At the PBEsol level, nitratine (NaNO3) (space group R-3c) (-1% uniaxial strain along [11-20]) shows an electron effective mass m* of 2.42 mₑ.